Computed values

Compound  Space group  System  Functional  Remark  Result
B82-Zr2Al  P63/mmc  neutral Al-on-Zr antisite (14-fold site), 36-atom cell  PBE  -  near-Fermi-level density of states (DOS, window half-width ≈ 0.4 eV) 0.810 states/eV per atom
Mg$_{5}$O$_{7}$Zn$_{2}$  C2/m, No. 12  Cu$_\text{Mg}$ (site 1 of 3), x_Cu = 10%  PBE+U+D3  -  net spin magnetisation per cell 1 μB; largest single-site spin moment (m$_{max}$) 0.668 μB
La$_{2}$O$_{3}$  P$\bar{3}$m1, No. 164  neutral La$_\text{i}$, biaxially strained by -1% in the (0001) plane, supercell of 30 atoms, lanthanum-rich  revPBE+D3(BJ)  doubtful: it includes the strain energy of another functional's geometry  formation enthalpy 5.64 eV
(100)-oriented CoIrRu surface  Imm2, No. 44  thickness t = 6.7 Å  PBE  -  near-Fermi-level density of states (DOS, window half-width ≈ 0.2 eV) 1.410 states/eV per atom; electron spin polarization in an energy window around E$_{F}$ -3.99 %; largest single-site spin moment (m$_{max}$) 1.653 μB